gaseous SiHCl2Br⁻, doublet, anion of: bromodichlorosilane by ωB97X-D3(BJ) → Hirshfeld spin population on the H atom 0.03, lowest Hirshfeld spin population on one Cl atom 0.06, highest Hirshfeld spin population on one Cl atom 0.16, Hirshfeld spin population on the Br atom 0.21